DFT results

- TlF, (010) film, about 9 Å thick, with In for the outermost Tl: HSE ionization energy 5.88 eV
- (101)-oriented tetragonal magnesium sulfide surface [#136], t<sub>film</sub> = 10.5 Å: HSE ionization energy 6.96 eV